Computed values

1. Y2MgSe4 (Fd-3m), Mg and Y on each other's sites, charge: 0: r²SCAN+rVV10 formation energy of a close antisite pair 1.12 eV
2. Sr3Ge2B6O16 (P-1, no. 2), antisite boron on the germanium sublattice: r²SCAN with HSE06 band edges (remark: further charges may be stable) no. of unpaired e⁻ (charge 0) 1, no. of unpaired e⁻ (charge -1) 0.00
3. InGaZnO4 (P2/m, no. 10), tungsten–nitrogen complex (W_In–N_O), an ordered alloy: HSE06 (remark: N_O–W_In(+5) is lower with its parts further apart; the host may rearrange around N_O–W_In(+5); N_O–W_In(+5) may not be converged) E(5+/2+) - E_VBM 0.46 eV, E_CBM - E(5+/2+) 2.52 eV
4. pabstite (BaSnSi3O9), single Si ↔ Sn site swap, charge: 0: r2SCAN formation energy of a close antisite pair 2.60 eV
5. tetragonal Nb5Ge3, (101) surface, a half layer of Nb termination above Ge: r2SCAN workfunction 4.03 eV
6. MgCdTe2 (P3m1), Te on Cd's site, in the growth that favours it most: r²SCAN+rVV10 with HSE06 band edges formation energy E_f of the defect with charge +2 for a Fermi level at the top of the valence band 0.80 eV, formation energy E_f of the defect with charge +1 for a Fermi level at the top of the valence band 1.05 eV, formation energy E_f of the defect with charge 0 for a Fermi level at the top of the valence band 1.69 eV, formation energy E_f of the defect with charge -1 for a Fermi level at the top of the valence band 3.27 eV, formation energy E_f of the defect with charge -2 for a Fermi level at the top of the valence band 4.85 eV
7. SrCaSi (Pnma, no. 62), (001) surface, Sr termination above Si: r2SCAN surface formation energy 0.70 J/m²
8. BaTe (P63/mmc, no. 194), iodine substituting for tellurium: r²SCAN+rVV10 with HSE06 band edges no. of unpaired e⁻ (charge +1) 0.00, no. of unpaired e⁻ (charge 0) 1
9. CsAgBr2 (Cmcm, no. 63), (021) surface, Cs termination above Br: r²SCAN+rVV10 shift of the outer Cs atoms toward the vacuum, relative to the slab midplane -0.38 angstrom
10. ordered Hg0.5Zn0.5S (P-4m2, no. 115), (112) surface, S termination above HgZn, from the bulk band edges: HSE06 CBM depth below vacuum 4.72 eV
11. Zr2Te3 (R-3), (10-10) surface, ending in Zr2Te3 over Zr2Te3: r²SCAN+rVV10 surface formation energy 0.86 J/m²
12. hexagonal GaTe (P63/mmc, no. 194), selenium substituting for tellurium, in the growth that favours it most: r²SCAN+rVV10 with HSE06 band edges formation energy E_f of the defect with charge 0 for a Fermi level at the top of the valence band 0.10 eV, formation energy E_f of the defect with charge -1 for a Fermi level at the top of the valence band 1.58 eV
13. Pd3In7 (Im-3m, no. 229), (100) surface, Pd4In4 termination above Pd: r2SCAN workfunction 4.25 eV
14. Pb2ZrTiO6 (P4mm, no. 99), neutral missing lead atom, Pb-rich: r2SCAN formation energy before relaxation 5.62 eV, change in total magnetic moment 0.0 μB
15. wurtzite AlN, yttrium–lithium complex (Y_Al–Li_Al): r2SCAN (remark: the host may rearrange around Li_Al–Y_Al(+1)) E(+/-) - E_VBM 0.41 eV
16. AlB2-type MgB2 (P6/mmm), B and Mg on each other's sites, charge: 0: r2SCAN formation energy of a close antisite pair 5.71 eV
17. Ba3(BO3)As (P63/mmc), K on Ba's site, site 4f at 1/3 2/3 0.6: r²SCAN with HSE06 band edges (remark: further charges may be stable) E(0/-) - E_VBM 0.29 eV, E_CBM - E(0/-) 2.00 eV
18. Mg2Mo3O8 (P63mc): r²SCAN+U formation energy per atom -2.29 eV per atom
19. BaSnS2 (P21/c, no. 14), (100) surface, S termination above Sn and S, from the bulk band edges: r²SCAN+rVV10 ionization energy 6.16 eV
20. LuNbO4 (P2/c, no. 13), niobium self-interstitial: DD-RSH-CAM E(2+/+) - E_VBM 3.84 eV, E_CBM - E(2+/+) 2.18 eV, E(+/0) - E_VBM 4.29 eV, E_CBM - E(+/0) 1.72 eV, E(0/-) - E_VBM 4.93 eV, E_CBM - E(0/-) 1.08 eV
21. Ag5BiO4 (P21/c, no. 14), (010) surface, a half layer of Ag termination above O, from the bulk band edges: r2SCAN ionization energy 4.83 eV
22. YScPt2Ga4 (Amm2), (001) surface, ending in Pt over 2 Ga: r2SCAN surface energy averaged over both terminations 1.37 J/m², half the trace of the mean surface stress tensor (tensile positive) 1.3 N/m
23. SiSe2 (I4/mcm, no. 140), fluorine substituting for selenium: r²SCAN+rVV10 with HSE06 band edges E(+/0) - E_VBM 0.60 eV, E_CBM - E(+/0) 1.90 eV, E(0/-) - E_VBM 1.75 eV, E_CBM - E(0/-) 0.75 eV
24. chalcopyrite MgSnP2: r2SCAN formation energy per atom -0.41 eV per atom
25. rhombohedral LaGaO3, (10-14) surface, O termination above LaGaO: r2SCAN filled surface-state level above Ev 0.26 eV, unoccupied surface-state position below the conduction band edge 0.81 eV, direction-averaged surface stress (tensile positive) 1.7 N/m
26. AuMo6Te6 (C2): r²SCAN+rVV10 exfoliation energy normalised by in-plane area 21.8 meV Å⁻², E_exf 68 meV/atom, monolayer density of states at the Fermi level 0.43 per eV per atom, single-layer work function Φ 5.03 eV, geometric thickness of one layer (without vdW radii) 6.42 angstrom
27. Na2UO2(BO3) (Cmcm), (001) surface, ending in half a plane of Na over O: r²SCAN+U filled surface-state level above Ev 0.14 eV, direction-averaged surface stress (tensile positive) 0.7 N/m
28. rhombohedral YOF: r2SCAN Y–O nearest-neighbor distance 2.26 angstrom, Y–F nearest-neighbor distance 2.42 angstrom
29. Zr6MnTe2 (P-62m, no. 189), (10-10) surface, Zr termination above Te: r2SCAN workfunction 3.51 eV
30. NbRh2 (Cmmm, no. 65), (131) surface, Nb termination above 4 Rh: r2SCAN shift of the outer Nb atoms toward the vacuum, relative to the slab midplane -0.11 angstrom
31. Cu3Nb2O8 (P-1), (001) surface, ending in half a plane of Cu over O, from the bulk band edges: r2SCAN CBM depth below vacuum 6.00 eV
32. beta-SnSe, (010) surface, Sn termination above Se: r²SCAN+rVV10 shift of the outer Sn atoms toward the vacuum, relative to the slab midplane -0.01 angstrom